Computed values

* YCu4Zn2 in I4/mmm, (101) surface, 7.8 Å film: r2SCAN density of states within about 0.2 eV of the Fermi level 0.525 states/eV per atom
* IrCo₇Ni₂ in C2/m: r2SCAN formation energy 0.02 eV/atom
* SnSi₂Ge₃ in P2₁: LDA density of states within about 0.4 eV of the Fermi level 0.090 states/eV per atom
* In₂Ga₂S₅Se(100) in C2, d_slab = 4.6 Å: LDA (remark: doubtful: it includes the strain energy of another functional's geometry) surface energy 0.45 J/m2
* Y₃Ir₂AgIn₃(101̄0) in P6̄2m, d_slab = 19.7 Å: PBEsol (remark: doubtful) density of states within about 0.2 eV of the Fermi level 0.581 states/eV per atom
* Y5Zr3N8 in R-3m, neutral Y vacancy (site 1 of 3), 32-atom cell, from the pure elements: PET-OMat-S (machine-learned potential) formation energy 4.93 eV
* In₂NbPO₈ in Amm2: PET-MAD-S 1.6+D3(BJ) (machine-learned potential) volume 13.1 Å³/atom
* Zr₅Fe₄Rh(101) in P4/mmm, d_slab = 12.4 Å: HSE06 (remark: doubtful: it includes the strain energy of another functional's geometry) surface energy 1.77 J/m2
* delafossite CuGaO₂, Zr atom occupying a Cu lattice site, 14.3% Zr doping: M06 (remark: doubtful: differences from other cells or methods may come from unequal k-meshes, smearings or other settings) largest spin moment on one atom 0.549 μB
* Ta₅WC₆ in C2/m, Si atom occupying a C lattice site (next to 4 Ta and 2 W), 1 of 18 replaced: PBEsol density of states within about 0.4 eV of the Fermi level 0.364 states/eV per atom
* Ni₂AgAl₃ in P3m1, neutral Ni monovacancy (6-fold site), 24-atom supercell: mBEEF density of states within about 0.4 eV of the Fermi level 0.475 states/eV per atom
* ordered W₁.₅Mo₀.₅C in P2/m, neutral C monovacancy (site 2 of 4), relative to the pure elements, supercell of 36 atoms: r2SCAN+SOC formation energy 0.60 eV
* Mg₂ScPd in F4̄3m: PBEsol formation energy -0.39 eV/atom
* Y₆PdNi in Pmc2₁, Sc atom occupying an Y lattice site (site 2 of 4), 1 of 24 replaced: r2SCAN substitution energy 0.15 eV
* AlSb, Ta atom occupying an Al lattice site, 1 of 27 replaced: HSE06 lattice constant a 6.181 Å, mean distance from the doped site to its 4 nearest neighbours 2.740 Å, change in volume per atom 0.529 %
* Ta₂Ru₃Rh₃ in Pm: PBEsol density of states within about 0.4 eV of the Fermi level 0.927 states/eV per atom, energy of mixing from TaRh3 and TaRu3 in the P63/mmc structure -1.416 meV/atom
* Hf₂Cr₃Mn in R3̄m, Zr atom occupying a Hf lattice site, 1 of 8 replaced: WC (remark: doubtful: it includes the strain energy of another functional's geometry) substitution energy 0.21 eV
* SnNb₂MoS₈ in P3m1, neutral S monovacancy (site 7 of 8), relative to the pure elements, supercell of 36 atoms: r2SCAN (remark: doubtful: it includes the strain energy of another functional's geometry) formation energy 3.00 eV
* Mn₂PtNi₉ in Cmmm, neutral C at an interstitial site, 24-atom supercell: optB86b-vdW density of states within about 0.4 eV of the Fermi level 1.257 states/eV per atom, spin polarisation near the Fermi level -1.64 %, net spin moment of the cell 18.99 μB, largest spin moment on one atom 3.223 μB
* W₅Si₃ in C2/c, Bi atom occupying a W lattice site (15-fold site), 1 of 20 replaced: HISS density of states within about 0.4 eV of the Fermi level 0.392 states/eV per atom
* LaScGa2 in P4/mmm, Li substituting for Ga, 5% Li: HSE06 density of states within about 0.4 eV of the Fermi level 0.460 states/eV per atom
* Ba3ZnN2O in P4/mmm, (110) surface, 11.5 Å film: HSE06 ionization potential 2.74 eV
* Ca2ScCu9 in C2/m, (100) surface, 12.2 Å film: vdW-DF2 work function 3.61 eV
* BaZnO₂(100) in Pna2₁, d_slab = 15.8 Å: r2SCAN ionization potential 2.63 eV